SiHF/Rh(111) adsorption system by rev-vdW-DF2 => shortest Si–Rh bond length between adsorbate and surface 2.32 Å, fluorine–silicon bond length in the adsorbate 1.63 Å, silicon–hydrogen bond length in the adsorbate 1.50 Å